According to r2SCAN, an O atom (bonded to 2 In and 2 Zn at 1.88 to 2.22 Å) in amorphous InGaZnO_x (In/Ga/Zn molar ratio 3/1/2) (undefected host, quenched structure no. 2) (remark: such values missed their lab check; a learned potential made the glass) has a ¹⁷O C_Q of -3.25 MHz and a ηQ of 0.83.
According to r²SCAN with semicore states, an O atom (bonded to 3 Ga and 1 Zn at 1.90 to 2.03 Å) in non-crystalline Ga-Zn oxide of metal composition Ga:Zn = 5:1 (undefected host, quenched structure no. 1) (remark: such values missed their lab check; a learned potential made the glass) has a ¹⁷O C_Q of -1.67 MHz.
At the LAK on r²SCAN geometries level, an O atom (bonded to 2 In and 1 Ga; 3.97 Å from the defect) at interstitial H (charge -1; as H on metal; nearest metals Zn at 1.7 Å, In at 1.9 Å, Zn at 2.7 Å, In at 2.9 Å and Ga at 3.3 Å) in amorphous InGaZnO4 (remark: such values missed their lab check; a learned potential made the glass; usually not the lowest form at this charge; includes a lasting rearrangement of the glass) shows a ¹⁷O C_Q of 4.82 MHz.
According to HSE06 on r²SCAN geometries, an O atom (bonded to 1 In, 1 Ga and 2 Zn; 3.44 Å from the defect) at interstitial H (charge -1; as a hydroxyl; nearest metals Zn at 2.4 Å, Ga at 2.5 Å, Zn at 3.0 Å, In at 3.2 Å and Ga at 3.3 Å) in amorphous In-Ga-Zn oxide (In:Ga:Zn = 4:2:3) (remark: such values missed their lab check; a learned potential made the glass; it may ionize in a larger cell; metals trap two of the electrons, and in HSE06 such forms are almost never as stable as charge +1; includes a lasting rearrangement of the glass) has a ¹⁷O C_Q of 2.84 MHz.
According to HSE06 on r²SCAN geometries, an O atom (bonded to 1 Ga and 2 Zn; 3.94 Å from the defect) at an O vacancy holding one H (charge +1; as H on metal; the missing O was bonded to 1 In, 1 Ga and 1 Zn; nearest metals Ga at 1.6 Å, In at 2.1 Å, Zn at 2.4 Å, Zn at 3.2 Å and Zn at 3.3 Å) in amorphous InGaZnO_x (In/Ga/Zn molar ratio 1/1/2) (remark: such values missed their lab check; a learned potential made the glass) has a ¹⁷O C_Q of 4.56 MHz.
At the r2SCAN level, an O atom (bonded to 2 In and 2 Ga at 1.86 to 2.37 Å) in amorphous In-Ga oxide (In:Ga = 1:1) (defect-free, quenched sample 4) (remark: such values missed their lab check; a learned potential made the glass) shows a ¹⁷O C_Q of 3.08 MHz and a ηQ of 0.83.
At the LAK on r²SCAN geometries level, an O atom (bonded to 3 In and 1 Zn; to 4 In without the defect; 3.46 Å from the defect) at an O vacancy (charge 0; the missing O was bonded to 4 In; nearest metals In at 1.8 Å, In at 2.0 Å, In at 2.8 Å, In at 2.8 Å and In at 3.7 Å) in amorphous In-Zn oxide (In:Zn = 5:1) (remark: such values missed their lab check; a learned potential made the glass; the structure isn't a minimum in HSE06; it may ionize in a larger cell; includes a lasting rearrangement of the glass) shows a ¹⁷O C_Q of 3.01 MHz.
At the LAK on r²SCAN geometries level, an O atom (bonded to 3 In and 1 Ga; 3.12 Å from the defect) at an O vacancy holding one H (charge -1; as H on metal; the missing O was bonded to 2 In and 1 Ga; nearest metals Ga at 2.0 Å, In at 2.7 Å, In at 3.0 Å, In at 3.1 Å and In at 3.4 Å) in amorphous InGaZnO_x (In/Ga/Zn molar ratio 10/1/1) (remark: such values missed their lab check; a learned potential made the glass; it may ionize in a larger cell; metals trap two of the electrons, and in HSE06 such forms are almost never as stable as charge +1; includes a lasting rearrangement of the glass) shows a ¹⁷O C_Q of 3.50 MHz.
At the r2SCAN level, an O atom (bonded to 3 Ga; 3.10 Å from the defect) at interstitial H (charge -1; as H on metal; nearest metals Ga at 1.7 Å, Ga at 1.8 Å, Ga at 2.6 Å, Ga at 3.2 Å and Ga at 3.4 Å) in amorphous Ga2O3 (remark: such values missed their lab check; a learned potential made the glass; usually not the lowest form at this charge) shows a ¹⁷O C_Q of 4.67 MHz and a ηQ of 0.39.
According to HSE06 on r²SCAN geometries, an O atom (bonded to 2 In, 1 Ga and 1 Zn; 3.50 Å from the defect) at an O vacancy holding two H (charge +2; as one H on metal and a hydroxyl; the missing O was bonded to 1 In, 1 Ga and 1 Zn; nearest metals Ga at 1.8 Å, Zn at 2.1 Å, In at 2.1 Å, Ga at 3.0 Å and Zn at 3.6 Å) in amorphous InGaZnO_x (In/Ga/Zn molar ratio 2/1/1) (remark: such values missed their lab check; a learned potential made the glass; includes a lasting rearrangement of the glass) has a ¹⁷O C_Q of 2.60 MHz.
At the r2SCAN level, an O atom (bonded to 4 In; 3.39 Å from the defect) at an O vacancy (charge +2; the missing O was bonded to 2 In and 1 Zn; nearest metals In at 2.6 Å, In at 2.6 Å, Zn at 2.9 Å, Ga at 3.1 Å and In at 3.5 Å) in amorphous In-Ga-Zn oxide (In:Ga:Zn = 3:1:1) (remark: such values missed their lab check; a learned potential made the glass; includes a lasting rearrangement of the glass) shows a ¹⁷O C_Q of 1.68 MHz and a ηQ of 0.03.
According to HSE06 on r²SCAN geometries, an O atom (of a hydroxyl; neighbours Zn at 1.93 Å (which has 4 O), Zn at 2.06 Å (4 O); H at 0.988 Å; 0.99 Å from the defect) at interstitial H (charge -1; as a hydroxyl; nearest metals Zn at 2.4 Å, Zn at 2.4 Å, Zn at 2.6 Å, Zn at 2.6 Å and Zn at 3.3 Å) in amorphous Ga-Zn oxide (Ga:Zn = 1:5) (remark: such values missed their lab check; a learned potential made the glass; it may ionize in a larger cell; metals trap two of the electrons, and in HSE06 such forms are almost never as stable as charge +1; includes a lasting rearrangement of the glass) has a ¹⁷O C_Q of -4.73 MHz and a ηQ of 0.55.
According to HSE06 on r²SCAN geometries, an O atom (of a hydroxyl; neighbours Zn at 2.02 Å (which has 4 O), Ga at 2.14 Å (6 O), In at 2.28 Å (5 O); H at 0.972 Å; 0.97 Å from the defect) at interstitial H (charge +1; as a hydroxyl; nearest metals Zn at 2.4 Å, Zn at 2.5 Å, Ga at 2.6 Å, Zn at 2.7 Å and In at 2.7 Å) in amorphous InGaZnO_x (In/Ga/Zn molar ratio 1/3/2) (remark: such values missed their lab check; a learned potential made the glass) has a ¹⁷O C_Q of -6.31 MHz and a ηQ of 0.42.
At the r2SCAN level, an O atom (bonded to 2 In and 2 Ga at 1.89 to 2.47 Å) in amorphous In-Ga oxide (In:Ga = 2:1) (defect-free, quenched sample 1) (remark: such values missed their lab check; a learned potential made the glass; the sign means little, as η is near 1) shows a ¹⁷O C_Q of -2.32 MHz and a ηQ of 0.96.
According to r²SCAN with semicore states, an O atom (bonded to 2 In and 1 Ga at 1.92 to 2.11 Å) in non-crystalline In-Ga oxide of metal composition In:Ga = 3:1 (undefected host, quenched structure no. 4) (remark: such values missed their lab check; a learned potential made the glass) has a ¹⁷O C_Q of 4.54 MHz.
At the LAK on r²SCAN geometries level, an O atom (bonded to 1 In and 2 Ga; 3.52 Å from the defect) at an O vacancy holding one H (charge -1; as H on metal; the missing O was bonded to 3 Ga; nearest metals Ga at 1.9 Å, Ga at 2.0 Å, Ga at 2.6 Å, Ga at 3.2 Å and Ga at 3.4 Å) in non-crystalline In-Ga oxide of metal composition In:Ga = 1:5 (remark: such values missed their lab check; a learned potential made the glass; metals trap two of the electrons, and in HSE06 such forms are almost never as stable as charge +1; the sign means little, as η is near 1) shows a ¹⁷O C_Q of -4.27 MHz.